Relaxed structures from a DFT study of these cases:
- C on Si's site with added F near the interface of SiO2 on the polar faces of 4H-SiC
- C on Si's site near the interface of SiO2 on the polar faces of 4H-SiC

They can include metastable forms and reference structures, such as a clean host or a free molecule. Learned potentials proposed many of the starting structures, and made any amorphous part.

A periodic cell (C92FH8O63Si119, charge +3), relaxed in r2SCAN:
283
Lattice="11.0972 0 0 -0.4268 11.089 0 -0.8096 0.6209 25.9901" pbc="T T T"
C 4.063 4.608 0.481
C 4.931 1.609 0.632
C 3.178 7.601 0.609
C 10.855 0.085 0.748
C 7.965 1.014 0.719
C 1.891 2.352 0.734
C 0.977 5.275 0.703
C 6.161 6.839 0.685
C 8.281 9.002 0.687
C 2.323 10.536 0.737
C 10.016 3.021 0.765
C 7.031 3.859 0.751
C 9.187 6.039 0.797
C 0.187 8.264 0.793
C 5.308 9.792 0.771
Si 2.763 5.827 1.124
Si 3.63 2.872 1.199
Si 7.038 10.295 1.241
Si 1.464 0.632 1.348
Si 6.594 2.145 1.317
Si 0.611 3.547 1.338
Si 8.737 4.284 1.342
Si 5.736 5.102 1.251
Si 7.856 7.298 1.317
Si 4.881 8.061 1.304
Si 1.905 8.798 1.306
Si 9.984 9.475 1.348
Si 4.035 11.018 1.336
Si -0.221 6.558 1.402
Si 9.638 1.336 1.467
C 3.62 2.869 3.145
C 2.761 5.812 3.096
C 1.472 0.638 3.245
C 6.593 2.12 3.221
C 0.627 3.572 3.233
C 8.729 4.324 3.231
C 5.726 5.081 3.168
C 7.88 7.294 3.223
C 4.882 8.048 3.209
C 1.911 8.785 3.209
C 7.037 10.284 3.186
C 4.036 11.008 3.233
C 9.603 1.36 3.318
C -0.213 6.54 3.285
C 10.003 9.495 3.254
Si 6.17 0.399 3.841
Si 3.186 1.151 3.833
Si 5.308 3.356 3.81
Si 2.347 4.096 3.782
Si 10.443 4.786 3.815
Si 7.428 5.564 3.794
Si 4.455 6.315 3.786
Si 1.531 7.052 3.783
Si 9.583 7.783 3.841
Si 6.593 8.548 3.81
Si 3.607 9.283 3.846
Si 0.214 1.861 3.89
Si 8.294 2.6 3.853
Si 0.624 10 3.855
Si 8.726 10.727 3.881
C 5.308 3.352 5.728
C 2.345 4.098 5.715
C 10.433 4.79 5.725
C 7.423 5.569 5.7
C 4.457 6.32 5.708
C 1.526 7.045 5.696
C 6.596 8.536 5.746
C 6.168 0.385 5.752
C 3.182 1.144 5.752
C 0.201 1.869 5.782
C 8.291 2.61 5.76
C 9.604 7.767 5.799
C 3.595 9.272 5.766
C 0.619 10.001 5.77
C 8.726 10.731 5.782
Si -0.175 6.51 6.063
Si 0.655 3.586 6.343
Si 8.694 4.347 6.28
Si 5.71 5.08 6.327
Si 2.784 5.806 6.348
Si 7.859 7.277 6.28
Si 1.484 0.643 6.389
Si 9.579 1.384 6.372
Si 6.575 2.108 6.358
Si 3.612 2.86 6.369
Si 4.875 8.04 6.362
Si 1.888 8.77 6.384
Si 10.019 9.525 6.393
Si 7.017 10.256 6.393
Si 4.03 10.998 6.382
F 0.204 6.263 7.879
C 6.58 2.11 8.25
C 0.652 3.61 8.243
C 8.684 4.526 8.21
C 5.699 5.089 8.224
C 7.841 7.137 8.231
C 1.465 0.649 8.291
C 9.558 1.449 8.254
C 3.607 2.861 8.28
C 2.799 5.818 8.271
C 4.868 8.05 8.27
C 1.813 8.715 8.302
C 9.973 9.561 8.29
C 7.015 10.235 8.293
C 4.016 10.987 8.288
C 8.728 5.962 8.5
Si 6.93 3.849 8.829
Si -0.255 0.227 8.927
Si 7.874 0.911 8.927
Si 4.87 1.629 8.948
Si 1.92 2.362 8.935
Si 10.041 3.17 8.863
Si 4.046 4.569 8.927
Si 1.23 5.195 8.943
Si 6.083 6.786 8.911
Si 3.17 7.552 8.945
Si 8.303 9.025 8.945
Si 5.299 9.771 8.939
Si 2.306 10.499 8.937
Si 0.086 8.42 9.073
C 9.526 6.688 9.382
C 10.053 3.14 10.709
C 6.998 3.875 10.668
C 9.242 6.238 10.716
C 7.883 0.946 10.831
C 1.91 2.432 10.836
C 4.051 4.623 10.831
C 1.056 5.387 10.803
C 6.192 6.846 10.797
C 3.205 7.588 10.843
C 8.298 9.078 10.826
C 5.314 9.802 10.84
C 2.333 10.547 10.818
C -0.671 11.31 10.813
C 4.886 1.669 10.871
C 0.214 8.358 10.892
Si 8.736 4.396 11.091
Si 1.477 0.699 11.44
Si 5.784 5.108 11.416
Si 9.583 1.459 11.478
Si 6.611 2.184 11.465
Si 3.61 2.916 11.53
Si 0.606 3.64 11.481
Si 2.799 5.871 11.489
Si -0.176 6.633 11.525
Si 7.866 7.38 11.476
Si 4.914 8.091 11.503
Si 1.937 8.843 11.483
Si 10.003 9.603 11.472
Si 7.014 10.317 11.474
Si 4.031 11.023 11.508
C 8.76 4.418 12.816
C 1.487 0.708 13.284
C 5.832 5.108 13.281
C 7.916 7.308 13.333
C 1.899 8.832 13.339
C 10.021 9.603 13.317
C 9.592 1.496 13.441
C 6.633 2.215 13.382
C 0.575 3.661 13.412
C 2.798 5.886 13.379
C -0.251 6.572 13.379
C 4.935 8.084 13.431
C 7.029 10.317 13.353
C 4.031 11.012 13.419
C 3.593 2.949 13.479
Si 7.644 5.471 13.829
Si 8.365 2.925 13.877
Si 10.21 4.823 13.885
Si 9.612 7.862 13.916
Si 0.633 10.086 13.934
Si 6.177 0.468 13.997
Si 3.175 1.176 13.997
Si 0.24 1.906 14.021
Si 5.36 3.441 13.991
Si 4.575 6.326 13.958
Si 1.465 7.113 13.968
Si 6.667 8.574 14.017
Si 8.729 10.824 13.981
Si 2.258 4.224 14.076
Si 3.577 9.253 14.086
C 8.725 4.428 15.15
H 1.307 7.188 15.41
O 9.544 7.997 15.532
O 6.057 0.48 15.599
O 2.966 1.057 15.619
O 5.539 3.655 15.608
O 4.816 6.182 15.571
O 6.999 8.605 15.633
O 0.676 10.257 15.567
O 8.731 10.568 15.603
O 0.451 1.707 15.667
O 1.974 4.525 15.67
O 3.347 8.964 15.684
H 8.698 4.442 16.237
Si 8.49 9.061 16.199
Si 1.541 0.587 16.272
Si 5.196 4.931 16.559
Si 2.395 5.152 17.132
O 2.457 6.769 17.115
Si 6.235 0.766 17.179
H 10.435 1.854 17.166
Si 3.094 8.267 17.161
O 7.461 1.806 17.317
O 3.873 4.567 17.401
O 6.279 5.308 17.68
O 4.896 1.457 17.78
O 4.561 8.188 17.805
O 8.766 9.002 17.754
O 1.657 0.45 17.861
O 6.106 10.408 17.852
O 10.017 1.542 17.978
O 2.097 9.139 18.08
O 1.492 4.587 18.339
Si 8.607 2.176 18.404
O 8.729 3.799 18.51
O 8.96 6.505 18.702
Si 5.596 9.085 18.655
Si 8.401 8.004 18.98
Si 1.479 10.348 18.975
O 6.789 8.081 19.068
Si 4.562 2.231 19.176
O 2.997 2.615 19.276
Si 5.896 5.058 19.287
O 5.498 3.502 19.417
Si 8.718 5.098 19.489
Si 1.881 3.704 19.666
O 0.059 10.031 19.658
O 8.146 1.466 19.784
H 4.84 5.951 19.752
O 4.857 9.593 19.978
O 0.53 2.994 20.206
O 7.248 5.249 20.153
O 2.502 10.686 20.199
O 4.962 1.191 20.337
O 9.055 8.595 20.317
O 9.822 4.886 20.64
Si 4.057 10.784 20.692
Si -1.001 9.713 20.837
O 2.438 4.66 20.879
Si 8.669 1.183 21.284
Si -0.514 3.612 21.297
O 9.261 11.01 21.324
O 9.511 2.499 21.734
O 1.059 6.716 21.746
O -0.217 9.052 22.095
O 7.36 0.931 22.227
Si 1.649 5.262 22.165
O 4.523 10.657 22.24
O 0.409 4.235 22.502
Si 0.195 7.648 22.746
Si 5.634 11.511 23.067
O 9.968 6.798 23.191
O 2.534 5.526 23.501
O 5.24 1.553 23.85
O 8.825 4.45 24.096
O 1.132 7.905 24.057
O 4.1 3.681 24.206
O 9.777 2.011 24.305
O 5.098 5.96 24.308
O 3.945 8.155 24.255
O 6.694 8.216 24.27
O 2.411 10.098 24.323
O 8.721 10.344 24.325
O 6.166 10.632 24.312
O 0.006 11.206 24.322
O 2.619 1.568 24.353
Si 9.598 5.864 24.442
Si 3.683 5.161 24.573
Si 4.074 2.186 24.726
Si 2.449 8.54 24.737
Si 5.331 7.489 24.792
Si 7.324 9.645 24.811
Si 1.508 11.296 24.873
Si 9.639 11.6 24.858
Si 8.801 3.099 25.016
O 7.456 2.109 25.317
O -0.091 5.627 25.271
O 8.578 6.763 25.348
H 1.004 2.977 25.628
H 6.246 4.461 25.646
H -0.645 8.834 25.686
H 4.468 10.425 25.667

A periodic cell (C92FH8O63Si119, charge +2, net moment 1 μB), relaxed in r2SCAN:
283
Lattice="11.0972 0 0 -0.4268 11.089 0 -0.8096 0.6209 25.9901" pbc="T T T"
C 4.085 4.609 0.498
C 4.95 1.61 0.636
C 3.197 7.6 0.62
C 10.875 0.084 0.747
C 7.982 1.011 0.726
C 1.91 2.355 0.744
C 0.995 5.276 0.717
C 6.179 6.836 0.695
C 8.297 8.999 0.693
C 2.342 10.535 0.743
C 10.034 3.023 0.774
C 7.053 3.862 0.771
C 9.205 6.04 0.812
C 0.208 8.263 0.796
C 5.326 9.788 0.78
Si 2.781 5.827 1.146
Si 3.65 2.873 1.215
Si 6.614 2.145 1.326
Si 5.759 5.104 1.281
Si 7.872 7.295 1.335
Si 4.903 8.057 1.325
Si 1.924 8.797 1.319
Si 7.055 10.289 1.258
Si 4.056 11.018 1.344
Si 1.483 0.633 1.355
Si 0.629 3.549 1.353
Si 8.759 4.287 1.369
Si -0.202 6.561 1.416
Si 10.004 9.474 1.352
Si 9.657 1.333 1.47
C 2.778 5.814 3.113
C 1.494 0.64 3.245
C 6.614 2.119 3.222
C 3.644 2.872 3.154
C 0.647 3.574 3.244
C 5.754 5.085 3.198
C 7.895 7.286 3.232
C 4.907 8.042 3.226
C 1.936 8.787 3.218
C 10.024 9.495 3.248
C 7.054 10.272 3.196
C 4.06 11.011 3.233
C 9.625 1.352 3.311
C 8.758 4.325 3.257
C -0.196 6.549 3.292
Si 6.195 0.398 3.848
Si 3.21 1.153 3.84
Si 5.334 3.358 3.829
Si 2.367 4.096 3.8
Si 10.476 4.799 3.84
Si 7.461 5.565 3.848
Si 4.47 6.312 3.82
Si 1.546 7.055 3.802
Si 0.232 1.858 3.893
Si 8.319 2.59 3.857
Si 9.585 7.79 3.851
Si 6.62 8.531 3.852
Si 3.639 9.285 3.853
Si 0.644 10.002 3.858
Si 8.744 10.72 3.879
C 8.322 2.583 5.739
C 5.339 3.357 5.741
C 2.363 4.096 5.723
C 4.46 6.314 5.741
C 1.532 7.069 5.718
C 6.2 0.385 5.752
C 3.209 1.15 5.753
C 0.217 1.858 5.774
C 10.486 4.816 5.755
C 7.476 5.553 5.764
C 9.598 7.793 5.774
C 6.636 8.502 5.79
C 3.644 9.285 5.758
C 0.644 10.009 5.766
C 8.741 10.717 5.768
Si -0.191 6.572 6.07
Si 8.761 4.297 6.312
Si 1.51 0.648 6.394
Si 9.597 1.352 6.365
Si 6.611 2.112 6.364
Si 3.639 2.87 6.377
Si 0.679 3.569 6.358
Si 5.742 5.088 6.362
Si 2.759 5.81 6.383
Si 7.919 7.25 6.429
Si 4.904 8.033 6.382
Si 1.946 8.807 6.374
Si 10.035 9.53 6.387
Si 7.037 10.24 6.4
Si 4.068 11.013 6.385
F 0.088 7.152 8.007
C 9.581 1.315 8.242
C 0.666 3.487 8.23
C 8.855 4.24 8.181
C 1.508 0.643 8.291
C 6.624 2.132 8.251
C 3.637 2.878 8.281
C 5.726 5.121 8.252
C 2.621 5.828 8.288
C 4.887 8.042 8.283
C 1.976 8.859 8.279
C 10.014 9.552 8.285
C 7.024 10.245 8.297
C 4.082 11.039 8.288
C 7.964 7.253 8.397
C 9.734 5.399 8.556
Si 10.076 2.974 8.841
Si 7.018 3.865 8.831
Si 7.881 0.897 8.924
Si 4.92 1.668 8.944
Si 1.955 2.354 8.93
Si 3.991 4.608 8.925
Si 3.164 7.55 8.935
Si 0.296 8.565 8.939
Si 5.312 9.776 8.941
Si 2.397 10.562 8.928
Si -0.643 11.274 8.919
Si 0.872 5.149 8.958
Si 6.142 6.825 8.953
Si 8.311 9.067 8.971
C 8.926 6.393 9.156
C 9.057 6.274 10.609
C 10.038 3.105 10.695
C 6.98 3.885 10.677
C 7.872 0.946 10.832
C 1.906 2.425 10.834
C 4.016 4.629 10.826
C 0.991 5.349 10.821
C 6.13 6.859 10.826
C 3.169 7.582 10.834
C 0.193 8.329 10.766
C 8.283 9.099 10.84
C 5.301 9.802 10.844
C 2.335 10.55 10.814
C -0.665 11.299 10.807
C 4.885 1.678 10.871
Si 8.725 4.382 11.068
Si 1.475 0.697 11.434
Si 5.751 5.114 11.41
Si -0.281 6.605 11.383
Si 1.907 8.831 11.445
Si 10.001 9.585 11.432
Si 9.576 1.442 11.472
Si 6.604 2.193 11.46
Si 3.597 2.919 11.52
Si 0.584 3.618 11.482
Si 2.74 5.86 11.463
Si 7.807 7.389 11.468
Si 4.871 8.09 11.501
Si 6.999 10.322 11.477
Si 4.025 11.028 11.505
C 8.742 4.422 12.793
C 1.47 0.707 13.282
C 5.801 5.108 13.278
C -0.317 6.582 13.271
C 7.873 7.318 13.329
C 1.864 8.829 13.307
C 10.01 9.595 13.285
C 9.575 1.49 13.436
C 6.618 2.218 13.382
C 0.551 3.654 13.417
C 2.758 5.883 13.361
C 4.899 8.087 13.433
C 7.006 10.317 13.357
C 4.013 11.014 13.419
C 3.575 2.949 13.475
Si 10.188 4.835 13.848
Si 7.618 5.478 13.806
Si 8.35 2.928 13.86
Si 4.537 6.326 13.945
Si 1.401 7.104 13.899
Si 9.576 7.86 13.876
Si 0.61 10.081 13.916
Si 6.16 0.47 13.992
Si 3.156 1.177 13.991
Si 0.219 1.902 14.019
Si 5.34 3.443 13.985
Si 6.636 8.573 14.017
Si 8.715 10.816 13.96
Si 2.235 4.221 14.064
Si 3.542 9.25 14.065
C 8.709 4.444 15.125
H 1.2 7.153 15.343
O 9.529 7.982 15.5
O 6.045 0.486 15.598
O 2.948 1.056 15.615
O 5.515 3.653 15.608
O 4.781 6.182 15.563
O 6.98 8.609 15.637
O 0.661 10.246 15.554
O 8.734 10.554 15.584
O 0.427 1.692 15.669
O 1.969 4.507 15.669
O 3.3 8.968 15.667
H 8.684 4.459 16.212
Si 8.484 9.048 16.174
Si 1.524 0.576 16.259
Si 5.176 4.936 16.548
H 10.41 1.817 17.137
Si 2.379 5.155 17.117
O 2.424 6.772 17.084
Si 3.067 8.266 17.138
Si 6.222 0.774 17.172
O 7.45 1.81 17.323
O 3.86 4.585 17.411
O 6.266 5.309 17.668
O 8.767 8.992 17.732
O 4.882 1.469 17.772
O 4.538 8.196 17.784
O 1.644 0.439 17.851
O 6.087 10.418 17.854
O 10.01 1.546 17.973
O 2.08 9.128 18.082
O 1.484 4.599 18.339
Si 8.601 2.179 18.402
O 8.723 3.802 18.513
Si 5.577 9.085 18.637
O 8.954 6.508 18.704
Si 8.39 8.008 18.963
O 6.777 8.083 19.043
Si 1.47 10.345 18.968
Si 4.551 2.236 19.169
O 2.986 2.618 19.277
Si 5.884 5.063 19.273
O 5.485 3.507 19.418
Si 8.708 5.101 19.489
Si 1.876 3.715 19.663
H 4.831 5.959 19.741
O 0.054 10.029 19.66
O 8.149 1.473 19.787
O 4.846 9.583 19.971
O 7.234 5.254 20.144
O 0.523 3.008 20.205
O 2.498 10.687 20.19
O 4.958 1.189 20.323
O 9.035 8.608 20.303
O 9.807 4.89 20.647
Si 4.054 10.783 20.683
Si 10.088 9.71 20.835
O 2.438 4.663 20.881
Si 8.671 1.186 21.286
Si -0.518 3.621 21.301
O 9.261 11.012 21.326
O 9.513 2.502 21.738
O 1.069 6.718 21.756
O -0.228 9.042 22.09
O 7.36 0.934 22.225
Si 1.657 5.262 22.175
O 4.527 10.661 22.23
O 0.41 4.24 22.504
Si 0.203 7.649 22.756
Si 5.637 11.508 23.068
O 9.98 6.797 23.205
O 2.544 5.519 23.511
O 5.246 1.55 23.852
O 8.847 4.447 24.1
O 1.147 7.916 24.059
O 4.11 3.681 24.212
O 9.795 2.012 24.309
O 5.109 5.959 24.314
O 3.959 8.151 24.263
O 6.706 8.214 24.277
O 2.429 10.099 24.331
O 8.73 10.348 24.328
O 6.175 10.624 24.304
O 0.022 11.202 24.323
O 2.632 1.567 24.358
Si 9.613 5.862 24.459
Si 3.696 5.16 24.589
Si 4.086 2.186 24.737
Si 5.345 7.486 24.807
Si 2.466 8.54 24.751
Si 7.335 9.645 24.82
Si 1.524 11.294 24.883
Si 9.656 11.6 24.864
Si 8.819 3.099 25.027
O 7.473 2.108 25.32
O -0.072 5.637 25.281
O 8.583 6.752 25.359
H 1.024 2.985 25.637
H 6.272 4.476 25.665
H -0.619 8.831 25.69
H 4.487 10.415 25.677

A periodic cell (C92FH8O63Si119, charge +2, net moment 1 μB), relaxed in r2SCAN:
283
Lattice="11.0972 0 0 -0.4268 11.089 0 -0.8096 0.6209 25.9901" pbc="T T T"
C 4.07 4.602 0.498
C 4.934 1.6 0.632
C 3.184 7.592 0.622
C 10.864 0.072 0.747
C 7.971 1.004 0.722
C 1.899 2.343 0.74
C 0.984 5.267 0.722
C 6.167 6.828 0.694
C 8.286 8.99 0.693
C 2.328 10.523 0.745
C 10.023 3.013 0.771
C 7.037 3.852 0.76
C 9.192 6.03 0.813
C 0.195 8.251 0.804
C 5.315 9.781 0.778
Si 2.769 5.821 1.147
Si 3.637 2.864 1.212
Si 6.598 2.135 1.318
Si 0.618 3.537 1.348
Si 5.746 5.095 1.276
Si 7.859 7.287 1.335
Si 4.891 8.052 1.323
Si 1.911 8.785 1.323
Si 7.044 10.283 1.256
Si 4.042 11.008 1.343
Si 1.47 0.623 1.357
Si 8.742 4.275 1.361
Si -0.216 6.55 1.423
Si 9.991 9.464 1.354
Si 9.647 1.322 1.468
C 2.766 5.808 3.12
C 1.481 0.631 3.249
C 6.595 2.108 3.211
C 3.631 2.864 3.152
C 0.639 3.563 3.238
C 8.735 4.309 3.245
C 5.74 5.077 3.189
C 7.879 7.281 3.233
C 4.893 8.039 3.221
C 1.918 8.773 3.228
C 7.044 10.269 3.192
C 4.043 11 3.231
C 9.618 1.342 3.309
C -0.214 6.533 3.309
C 10.012 9.485 3.253
Si 6.178 0.389 3.844
Si 3.198 1.146 3.841
Si 8.299 2.568 3.845
Si 5.322 3.351 3.824
Si 2.358 4.089 3.8
Si 10.449 4.767 3.823
Si 7.444 5.558 3.846
Si 4.466 6.309 3.815
Si 1.532 7.043 3.813
Si 6.604 8.533 3.85
Si 0.222 1.853 3.898
Si 9.565 7.785 3.853
Si 3.623 9.276 3.856
Si 0.631 9.996 3.865
Si 8.734 10.713 3.885
C 6.177 0.374 5.744
C 8.297 2.547 5.713
C 5.329 3.353 5.736
C 2.359 4.099 5.724
C 10.447 4.771 5.73
C 4.466 6.318 5.731
C 3.198 1.148 5.753
C 0.212 1.869 5.786
C 7.461 5.552 5.755
C 1.502 7.042 5.758
C 9.583 7.781 5.789
C 6.62 8.515 5.775
C 3.616 9.271 5.76
C 0.633 10.005 5.772
C 8.74 10.708 5.776
Si -0.24 6.517 5.974
Si 8.72 4.259 6.296
Si 1.5 0.651 6.394
Si 9.591 1.35 6.368
Si 6.59 2.095 6.359
Si 3.634 2.866 6.377
Si 0.669 3.592 6.358
Si 5.745 5.083 6.358
Si 2.787 5.805 6.376
Si 7.889 7.266 6.447
Si 4.899 8.042 6.379
Si 1.918 8.791 6.385
Si 10.033 9.512 6.397
Si 7.027 10.248 6.401
Si 4.048 11.001 6.385
C 9.604 1.326 8.248
C 6.576 2.1 8.247
C 0.656 3.652 8.246
C 8.745 4.089 8.155
C 5.778 5.124 8.247
C 1.497 0.678 8.291
C 3.638 2.889 8.283
C 9.036 5.465 8.258
C 2.801 5.84 8.284
C 4.889 8.074 8.278
C 1.936 8.816 8.284
C 10.036 9.497 8.289
C 7.018 10.307 8.294
C 4.049 11.02 8.286
F 0.24 6.716 8.43
C 7.868 7.438 8.378
Si 6.98 3.805 8.832
Si 7.878 0.925 8.925
Si 4.894 1.643 8.946
Si 1.946 2.402 8.936
Si 10.091 3.009 8.854
Si 4.088 4.602 8.931
Si 6.15 6.86 8.938
Si 3.214 7.58 8.945
Si 5.319 9.797 8.942
Si 2.366 10.553 8.931
Si -0.633 11.259 8.924
Si 1.219 5.24 8.996
Si 0.285 8.483 8.995
Si 8.293 9.133 8.963
C 8.773 6.449 9.093
C 9.073 6.236 10.57
C 10.056 3.12 10.699
C 6.981 3.874 10.674
C 7.881 0.956 10.833
C 1.914 2.436 10.835
C 4.039 4.633 10.833
C 1.04 5.369 10.822
C 6.144 6.863 10.82
C 3.189 7.594 10.841
C 0.201 8.344 10.807
C 8.295 9.107 10.839
C 5.313 9.81 10.845
C 2.336 10.551 10.815
C -0.659 11.303 10.808
C 4.886 1.673 10.873
Si 8.727 4.406 11.049
Si 1.481 0.702 11.434
Si 5.772 5.119 11.412
Si -0.294 6.611 11.365
Si 7.838 7.375 11.446
Si 10.005 9.595 11.443
Si 9.586 1.455 11.471
Si 6.609 2.194 11.464
Si 3.61 2.923 11.524
Si 0.599 3.633 11.48
Si 2.776 5.874 11.489
Si 4.895 8.096 11.505
Si 1.917 8.836 11.461
Si 7.014 10.328 11.48
Si 4.03 11.028 11.508
C 8.748 4.414 12.782
C 1.48 0.713 13.282
C 5.816 5.112 13.282
C -0.302 6.579 13.26
C 7.891 7.319 13.316
C 1.877 8.832 13.318
C 10.019 9.601 13.294
C 9.587 1.494 13.437
C 6.625 2.218 13.386
C 0.565 3.662 13.412
C 2.78 5.89 13.376
C 4.915 8.091 13.436
C 7.018 10.322 13.359
C 4.021 11.015 13.421
C 3.586 2.952 13.476
Si 10.194 4.836 13.837
Si 7.636 5.479 13.8
Si 8.361 2.933 13.857
Si 1.409 7.104 13.901
Si 9.59 7.858 13.87
Si 0.62 10.085 13.92
Si 6.169 0.471 13.994
Si 3.166 1.181 13.992
Si 0.228 1.909 14.017
Si 5.353 3.447 13.988
Si 4.558 6.332 13.954
Si 6.655 8.573 14.01
Si 8.726 10.821 13.965
Si 2.247 4.225 14.067
Si 3.556 9.252 14.072
C 8.722 4.445 15.12
H 1.203 7.15 15.344
O 9.544 7.98 15.496
O 6.047 0.482 15.6
O 2.957 1.063 15.617
O 5.521 3.656 15.612
O 4.801 6.188 15.572
O 6.996 8.604 15.63
O 0.671 10.253 15.558
O 8.744 10.555 15.589
O 0.436 1.7 15.668
O 1.98 4.505 15.672
O 3.313 8.97 15.674
H 8.702 4.468 16.206
Si 8.498 9.044 16.17
Si 1.533 0.584 16.259
Si 5.186 4.938 16.553
H 10.411 1.814 17.137
Si 2.388 5.155 17.119
O 2.429 6.772 17.085
Si 3.072 8.266 17.141
Si 6.224 0.772 17.173
O 7.452 1.807 17.324
O 3.87 4.589 17.416
O 6.275 5.305 17.677
O 8.775 8.986 17.73
O 4.886 1.468 17.774
O 4.54 8.191 17.792
O 1.65 0.443 17.853
O 6.088 10.415 17.857
O 10.012 1.542 17.974
O 2.082 9.129 18.082
O 1.491 4.597 18.34
Si 8.603 2.175 18.402
O 8.726 3.797 18.517
Si 5.581 9.082 18.64
O 8.957 6.503 18.705
Si 8.395 8.005 18.96
O 6.782 8.081 19.043
Si 1.473 10.346 18.966
Si 4.556 2.234 19.172
O 2.991 2.617 19.282
Si 5.889 5.06 19.28
O 5.488 3.505 19.426
Si 8.71 5.097 19.491
Si 1.878 3.712 19.663
H 4.837 5.957 19.748
O 0.057 10.032 19.662
O 8.149 1.468 19.788
O 4.852 9.579 19.976
O 0.525 3.004 20.205
O 7.239 5.25 20.151
O 2.501 10.685 20.19
O 4.962 1.185 20.325
O 9.04 8.605 20.3
O 9.811 4.887 20.648
Si 4.056 10.779 20.683
Si 10.088 9.709 20.833
O 2.436 4.662 20.884
Si 8.668 1.182 21.286
Si -0.518 3.616 21.299
O 9.259 11.008 21.328
O 9.512 2.498 21.738
O 1.059 6.714 21.756
O -0.232 9.039 22.091
O 7.358 0.931 22.228
Si 1.651 5.259 22.174
O 4.524 10.658 22.233
O 0.408 4.234 22.505
Si 0.193 7.644 22.755
Si 5.633 11.505 23.069
O 9.97 6.792 23.205
O 2.535 5.521 23.512
O 5.238 1.548 23.852
O 8.839 4.442 24.102
O 1.133 7.909 24.061
O 4.089 3.673 24.21
O 9.787 2.002 24.309
O 5.099 5.95 24.315
O 3.946 8.14 24.264
O 6.693 8.207 24.276
O 2.42 10.089 24.334
O 8.72 10.337 24.327
O 6.167 10.62 24.305
O 0.011 11.189 24.324
O 2.619 1.554 24.356
Si 9.604 5.858 24.459
Si 3.683 5.154 24.589
Si 4.072 2.177 24.733
Si 5.334 7.477 24.806
Si 2.453 8.531 24.752
Si 7.324 9.637 24.819
Si 1.512 11.283 24.884
Si 9.645 11.589 24.863
Si 8.811 3.09 25.024
O 7.465 2.099 25.317
O -0.082 5.633 25.285
O 8.579 6.751 25.363
H 1.014 2.969 25.634
H 6.254 4.465 25.655
H -0.633 8.814 25.698
H 4.476 10.41 25.674
